With PBEsol, we obtain for AlBPN (Pmc21) a density of 2.976 g/cm³, a mean distance to the nearest neighbour of 1.775 Å, a lattice constant a of 3.227 Å, a lattice constant b of 5.726 Å, a lattice constant c of 4.999 Å and a mean distance from N to its 2 nearest neighbours of 1.605 Å.
With r2SCAN, we obtain for Ge4BiSb3Te10 (Pm) (remark: doubtful: the k-mesh, or the interpolation on it, may be too coarse) a density of 6.076 g/cm³, a mean distance to the nearest neighbour of 2.832 Å, a lattice constant a of 9.703 Å, a lattice constant b of 5.997 Å, a lattice constant c of 10.06 Å and a β of the conventional cell of 92.42 °.